AlGa$_2$NP$_2$ in P3m1, indium-for-aluminum substitution (next to 1 N), dopant: In, 16.7% by N12-SX → theoretical E$_{LUMO}$ − E$_{HOMO}$ 0.162 eV